Calculated properties

formula  space group  case  method  remark  result
polar orthorhombic (Pca21) Hf0.5Zr0.5O2  -  in-plane lattice fixed to the polar phase's (101) plane at -1% biaxial strain, most stable orientation of this phase, one Hf16Zr16O64 special quasirandom structure  LDA  not checked against measurements  energy relative to the polar Pca21 film 0.0 meV per formula unit
bare Ru(0001)  -  ordered monolayer of the phosphonic acid C10H6F17O3P (R-PO(OH)2 → RPO3H* + ½ H2, R = 1H,1H,2H,2H-perfluorodecyl), 2.27 molecules per nm², 1 per cell  optB88-vdW on rev-vdW-DF2 geometries  not checked against measurements; noisy by about 0.05 eV  work function of the uncoated surface 5.32 eV
monoclinic ZrO2  -  complex formed by Zr-site Sc and Zr-site Nb, q = -1, S = 1/2, approximately C1 symmetry  HSE06  -  net spin on all the Nb atoms 0.77 electrons; net spin on all the O atoms 0.18 electrons; net spin on all the Sc atoms 0.00 electrons; net spin on all the Zr atoms 0.04 electrons
InGaZnO4 in non-crystalline form  -  reaction In-O + HF → In-F + H-O of one molecule with one In-O bond, for one 2.13 Å bond chosen as representative, with 6 O around the In under attack and 1 Ga plus 2 In around the leaving O, at 98° and 136° to the bond  PBE0-D3(BJ) on r2SCAN+rVV10 geometries  a learned potential made the glass; the molecule falls apart with no barrier; the attacked bond doesn't fully break  calculated gap of the cell at Γ (in the product) 3.33 eV
a-Si2N2O whose surface holds 1.7 NH2, 3.4 OH and 3.4 NH per nm²  -  reacted CO (turned into CH2NO (with NH2 from the slab, on Si)), θ = 0.85 nm⁻²  r2SCAN on r2SCAN+rVV10 geometries  one small patch, and a learned potential made the glass; the surface is metastable, as it has a lower form; other products may be lower  shift of the vacuum level by the adsorbate (relative to the adsorbate-free surface) 0.44 eV
gaseous AuMe  -  name: methylgold  G0W0@ωB97X-D3(BJ)//ωB97X-D3(BJ)  not checked against measurements  binding energy of occupied level 1 (counted from the highest, with levels of like energy grouped) 9.2 eV; binding energy of occupied level 2 (counted from the highest, with levels of like energy grouped) 10.8 eV; binding energy of occupied level 3 (counted from the highest, with levels of like energy grouped) 12.6 eV; binding energy of occupied level 4 (counted from the highest, with levels of like energy grouped) 14.4 eV; binding energy of occupied level 5 (counted from the highest, with levels of like energy grouped) 22.1 eV
reaction SiH* → H* + Si* on Si-terminated Mo3Si(110) precovered with 5.9 O per nm²  -  supercell area of 1.35 nm²  rev-vdW-DF2  not checked against measurements  reaction energy (each species adsorbed separately) 0.12 eV
initially bare Nb(110), after adsorbing 1.1 O per nm²  -  0.92 nm² cell  RPBE//r2SCAN+rVV10  r2SCAN+rVV10 missed its lab check on level shifts  work function 4.31 eV; change in work function from the unmodified surface -0.08 eV
H2O* → OH* + H* on Mo(321) precovered with 6.3 I/nm²  -  supercell area of 1.11 nm²  harmonic transition-state theory on RPBE//rev-vdW-DF2  -  log10 of the forward rate constant in s⁻¹ (200 °C) 8.1; log10 of the forward rate constant in s⁻¹ (300 °C) 8.8; log10 of the forward rate constant in s⁻¹ (400 °C) 9.3; log10 of the backward rate constant in s⁻¹ (300 °C, per site at unit coverages) 0.1
cubic WN  Pm-3m, cubic  one Ar atom captured by the W monovacancy, 3 W and 7 N around the Ar atom, N of the host moved out of lattice position  r²SCAN  -  shortest Ar-W distance 2.41 Å; shortest Ar-N distance 2.63 Å; distance of Ar from the nearest ideal N site (a vacated one) 0.48 Å; distance of Ar from the nearest vacated W site 1.6 Å
Si-H bond scission in SiH(NH2)2-H by OH⁻ in aqueous solution, as a model of hydrogen-rich nitride or polysilazane  -  3 additional explicit water molecules, 1 M etchant, associative mechanism  PBE0-D3(BJ)/SMD//B3LYP-D4  this method missed its lab check  Gibbs energy of the product complex relative to the separated reactants (25 °C) -68.4 kJ/mol
β-Si3N4  -  complex formed by a H interstitial defect and antisite Si on the N sublattice, N site in a shell of 3 Si, mean radius 1.74 Å, charge states +2 and +1 with net moments of 0 μB and 1 μB respectively, the +2 state being metastable  HSE06  one charge is never the lowest (negative U); the pair isn't bound at some charges; such values missed their lab check  relaxation energy (charge +2, from the geometry of charge +1) 1.41 eV; Huang Rhys factor (charge +2, from the geometry of charge +1) 30; effective phonon energy (charge +2, along the +2/+1 configuration coordinate) 42 meV; relaxation energy (charge +1, from the geometry of charge +2) 1.70 eV; Huang Rhys factor (charge +1, from the geometry of charge +2) 40; effective phonon energy (charge +1, along the +2/+1 configuration coordinate) 39 meV
β-Ga2O3  -  complex formed by O-site C and Ga-site Be, charge 0, spin 1/2, on the Ga site with 4 O at a mean 1.84 Å and the O site with 3 Ga at a mean 1.87 Å, about C1 symmetry, nucleus: Be with 3 O at 1.61 to 1.67 Å, part of the defect, 2.35 Å from the atom with the most spin  PBEsol on HSE06 geometries  this charge is never the stable one  isotropic ⁹Be hyperfine coupling a -3.23 MHz; axial ⁹Be hyperfine coupling b (A∥ = a + 2b) -1.61 MHz; quadrupole coupling eQVzz/h of ⁹Be 1.57 MHz; net spin on the atom (in its Voronoi cell) 0.070 electrons
w-AlN  -  complex formed by N-site S and Al-site Ga, charge 0, spin 1/2, about Cs symmetry, nucleus: S with 3 Al at 2.21 to 2.25 Å and 1 Ga at 2.36 Å, part of the defect, 2.36 Å from the atom with the most spin  r2SCAN on HSE06 geometries  -  quadrupole coupling eQVzz/h of ³³S -0.49 MHz; net spin on the atom (in its Voronoi cell) -0.003 electrons
cubic In3AlAs4  P-43m, cubic  Al-site Re, ordered alloy, under the most favorable growth conditions for the defect, Δμ_Re = 0 eV and Δμ_Al = -1.04 eV relative to the elemental phases  r2SCAN+rVV10 with HSE06 band edges  not checked against measurements  formation energy with Fermi level at valence band top (charge +3) 2.23 eV; formation energy with Fermi level at valence band top (charge +2) 1.73 eV; formation energy with Fermi level at valence band top (charge +1) 2.02 eV; formation energy with Fermi level at valence band top (charge 0) 2.59 eV; formation energy with Fermi level at valence band top (charge -1) 4.11 eV; formation energy with Fermi level in mid gap 2.54 eV
single Zr-for-Co substitution 1.9 Å under the mixed Co–Si termination of CoSi2(110)  -  Zr displaced from the lattice site after relaxation  rev-vdW-DF2  this method missed its lab check on pure metals; a host atom moved far off its site  substitution energy (Zr taken from solid Zr, Co returned to ferromagnetic solid Co) 1.00 eV; segregation energy (from the like site 3.8 Å deep, negative if this site is favored) -1.15 eV